| Formula | Method | Energy per unit interface area [J m-2] |
|---|---|---|
| VSi2 contact on ZnS(110) | r²SCAN | 1.71 |
| Ti2AlC on BAs(110) | r²SCAN | -0.09 |
| Ni2Si contact on Si(110), with Ba segregation | r²SCAN | 0.97 |
| Nb2AlC on 6H-SiC(000-1) | r²SCAN | 0.50 |
| VPt3 contact on O-terminated diamond(110) | r²SCAN | -0.23 |
| IrSi contact on InAlP2(001) | r²SCAN | 1.26 |
| TiNi contact on 4H-SiC(000-1) | r²SCAN | 1.01 |
| Nb on ZnTe(001) | r²SCAN | 0.61 |
| Ti3AlC2 contact on 4H-SiC(0001) | r²SCAN | -1.51 |
| WRh3 on Ge(001) | r²SCAN | 0.03 |
| Y3Si5 contact on Ge(111) | r²SCAN | -0.38 |
| Cr3Si on Si(111), with segregated Se | r²SCAN | 1.32 |
| Tb contact on AlP(001) | r²SCAN | -1.91 |
| Sr contact on InP(100) | r²SCAN | -2.34 |
| Mo2B contact on InP(100) | r²SCAN | 1.34 |
| Ti2AlN contact on GaN(0001) | r²SCAN | -1.45 |